First-principles data

When the cadmium impurity atom on the (100) facet of Ni in Fm-3m, no. 225 ((9 -1 1) vicinal slab, no reconstruction, steps ∥ [011], terraces 11.0 Å across, 1 Cd/7.3 Å of step, Cd-for-Ni substitution in the surface layer at mid-terrace) is calculated with RPBE on rescaled PBEsol geometries, the local magnetic moment on Cd is 0.0 Bohr magnetons.